Formula; Symmetry; Method; Density [g cm⁻³]; Formation energy ΔEcp relative to the most competing phases [meV atom⁻¹]; Atomization energy per atom [eV per atom]; Electronic DOS g(EF) [per eV per atom]
BaTa3Zn5; P6/mmm; r2SCAN; 8.85; 121; 3.75; 0.66